At the hybrid DFT (HSE06) level, orthorhombic Ca2RhPdGa (space group Imm2) shows a theoretical band gap of 0.00 eV.
At the DFT (r2SCAN) level, CsPtO6I (space group P312) shows a cell volume per atom of 17.8 Å^3/atom.